DFT results

Calculations on the aqueous cleavage of the Si-N bond of Si(NHSiH3)F2-NHSiH3 (a cluster model of silicon nitride) by HF (3 further explicit waters, etchant at 1 mol/L, associative path) with LC-ωPBE-D3(BJ)/SMD//B3LYP-D4 (remark: this method missed its lab check; in ωB97M-V/SMD it lies below a neighboring minimum, so is no barrier from that side) yield a Gibbs energy of the second transition state relative to the separated reactants (H transfer, 25 °C) of 11.8 kJ/mol. With PBEsol + defect scattering theory, we obtain for B at an interstitial site in Au in Fm-3m, No. 225 a residual resistivity in the dilute limit of 4.28 μΩ cm per at.%. With PBE0-D3(BJ)//ωB97X-D3(BJ), we obtain for F⁻ formation via the gas-phase ion-pair process ZrF + e → F⁻ + Zr⁺ + e (remark: not checked against measurements; a ground state's spin is unsure; an atom's spin-orbit lowering may be too small) a thermochemical threshold energy at 0 K of 9.38 eV. Calculations on an O atom (bonded to 1 In and 2 Ga; 2.05 Å from the defect) at interstitial H (charge +1; as a hydroxyl; nearest metals Ga at 2.4 Å, Zn at 2.5 Å, Ga at 2.5 Å, Ga at 2.8 Å and In at 2.9 Å) in amorphous mixed oxide of indium, gallium and zinc in the atomic proportions 2:2:1 with r2SCAN (remark: such values missed their lab check; a learned potential made the glass; includes a lasting rearrangement of the glass) yield a quadrupole coupling C_Q of ¹⁷O of 5.01 MHz and a field-gradient asymmetry η of 0.64. With r2SCAN on HSE06 geometries, we obtain for the vacancy-H pair (V_As–H_i) in zinc-blende GaAs (charge -1, spin 1/2, about C1 symmetry, nucleus: Ga with 4 As at 2.45 to 2.46 Å, 4.14 Å from the atom with the most spin) (remark: this charge is never the stable one; the isotropic part lacks core polarization; in a test radical the isotropic part was over 25% off the all-electron value) an isotropic ⁶⁹Ga hyperfine coupling a of 116 MHz and an axial ⁶⁹Ga hyperfine coupling b (A∥ = a + 2b) of 7.44 MHz. With ωB97M(2)//PBE0-D3(BJ), we obtain for the gas-phase reaction ReCp(CO)2(CNMe) → ReCp(CO)2 + CNMe (CNMe: methyl isocyanide) (remark: not checked against measurements) a bond dissociation enthalpy at 298 K of 289.8 kJ/mol. With PBE0-D3(BJ)//ωB97X-D3(BJ), we obtain for the gas-phase dissociative electron attachment e⁻ + Rh(CNMe) → Rh + CNMe⁻ (as loosely held pieces) (CNMe: methyl isocyanide) (remark: not checked against measurements; a ground state's spin is unsure; an atom's spin-orbit lowering may be too small) a thermochemical threshold energy at 0 K of 2.46 eV. With r2SCAN, we obtain for Ga incorporated on the Si sublattice in α-quartz SiO2 in P3_221, No. 154 (in the q = -1 charge state) a Bader charge of O (mean over 4 atoms 1.8 Å from the defect's centre) of -1.50 e, a Bader charge of Si (mean over 4 atoms 3.1 Å from the defect's centre) of 3.25 e, a Bader charge of O (mean over 4 atoms 3.5 Å from the defect's centre) of -1.63 e, a Bader charge of O (mean over 2 atoms 3.6 Å from the defect's centre) of -1.63 e and a Bader charge of O (one atom 4.0 Å from the defect's centre) of -1.63 e.